Computed values

When the reactant complex of the gas-phase ligand exchange MoOF4 + Al(CH3)2Cl → MoOClF3 + Al(CH3)2F (singlet) is calculated with PW6B95-D3(BJ)//ωB97X-D3(BJ) (ωB97X-V for some structures) (remark: not checked against measurements), the relative enthalpy ΔH at 298 K (isolated reactants taken as zero) is -60.8 kJ mol⁻¹.
We ran ωB97M-V//ωB97X-D3(BJ) on the pre-reaction complex of the gas-phase insertion RhCl(PF3)2 + SiH2 → Rh(SiH2Cl)(PF3)2 (multiplicity = 1) (remark: not checked against measurements) and found that its relative enthalpy ΔH at 298 K (isolated reactants taken as zero) is -221.8 kJ mol⁻¹.
We ran r2SCAN-D4//ωB97X-D3(BJ) on the pre-reaction complex for the gas-phase abstraction reaction SiH(CH3)3 + O → Si(CH3)3 + OH (2S+1 = 3) (remark: not checked against measurements) and found that its relative enthalpy ΔH at 298 K (isolated reactants taken as zero) is -15.7 kJ mol⁻¹.
When the product complex of the gas-phase protolysis Mo(N(CH3)2)4 + HCl → Mo(N(CH3)2)3Cl + HN(CH3)2 (singlet) is calculated with PW6B95-D3(BJ)//ωB97X-D3(BJ) (remark: not checked against measurements), the relative enthalpy ΔH at 298 K (isolated reactants taken as zero) is -118.2 kJ mol⁻¹.
We ran PW6B95-D3(BJ)//ωB97X-D3(BJ) on the exit-channel complex of the protolysis Rh(CH2CHCH2)3(g) + CH3OH(g) → Rh(CH2CHCH2)2(CH3O)(g) + CH3CHCH2(g) (multiplicity = 1) (remark: not checked against measurements) and found that its relative enthalpy ΔH at 298 K (isolated reactants taken as zero) is 9.6 kJ mol⁻¹.
When a ligand-transfer intermediate in the gas-phase reaction NbF5 + Al(CH3)3 → Nb(CH3)F4 + Al(CH3)2F (singlet state, old and new bonds both present) is calculated with PW6B95-D3(BJ)//ωB97X-D3(BJ) (remark: not checked against measurements), the relative enthalpy ΔH at 298 K (isolated reactants taken as zero) is -105.0 kJ mol⁻¹.
When the reactant complex of the gas-phase protolysis Ir(MeCp)(cod) + HCl → Ir(cod)Cl + MeCpH (singlet; MeCpH: 1-methylcyclopentadiene, cod: 1,5-cyclooctadiene) is calculated with PBE0-D3(BJ)//ωB97X-D3(BJ) (remark: not checked against measurements), the relative enthalpy ΔH at 298 K (isolated reactants taken as zero) is -34.2 kJ mol⁻¹.
We ran PBE0-D3(BJ)//ωB97X-D3(BJ) on the product complex of the gas-phase reaction CoCp2 + SiH(NH2)3 → CoHCp + Si(NH2)3(cyclo[CHCHCHCHCH]) (doublet; second reactant: a molecular model of a hydride on nitride; surface modeled: silicon nitride) (remark: not checked against measurements) and found that its relative enthalpy ΔH at 298 K (isolated reactants taken as zero) is 48.3 kJ mol⁻¹.